Computed values

| Crystal | Symmetry | Theory | n(Cu 3d) per atom summed over filled states | DOS-weighted average of E − E_VBM over occupied Cu 3d states [eV] | n(O 2p) per atom summed over filled states | DOS-weighted average of E − E_VBM over occupied O 2p states [eV] |
|---|---|---|---|---|---|---|
| Ra2Cu2O3 | No. 12 | r²SCAN | 9.5 | -1.81 | 5.3 | -2.88 |